* CsNaZn₃O₄ [Cm]: r²SCAN mean atoms-in-molecules (AIM) basin volume for Cs 27.7 Å^3, mean atoms-in-molecules (AIM) basin volume for Na 8.2 Å^3, mean atoms-in-molecules (AIM) basin volume for Zn 11.2 Å^3, mean atoms-in-molecules (AIM) basin volume for O 14.5 Å^3
* La₆In₅Sb [Immm]: r²SCAN La 5d projected DOS at the Fermi level (states/eV per La atom) 0.79, La 4f projected DOS at the Fermi level (states/eV per La atom) 0.12, In 5s projected DOS at the Fermi level (states/eV per In atom) 0.047, In 5p projected DOS at the Fermi level (states/eV per In atom) 0.42, Sb 5s projected DOS at the Fermi level (states/eV per Sb atom) 0.054, Sb 5p projected DOS at the Fermi level (states/eV per Sb atom) 0.25
* Au₅Ge₂Sb₂ [C2/m]: r²SCAN spectral width of the hyperbolic regime 0.00 eV, avg. Im ε_inter for λ from 800 to 2500 nm 50
* lead telluride [Cmcm]: r2SCAN+rVV10 Pb 6s orbital occupancy per atom 1.9, barycentre of the filled part of the Pb 6s band referenced to the valence band edge Ev -7.55 eV, Pb 6p orbital occupancy per atom 1.8, Te 5s orbital occupancy per atom 1.8, barycentre of the filled part of the Te 5s band referenced to the valence band edge Ev -10.48 eV, Te 5p orbital occupancy per atom 4.4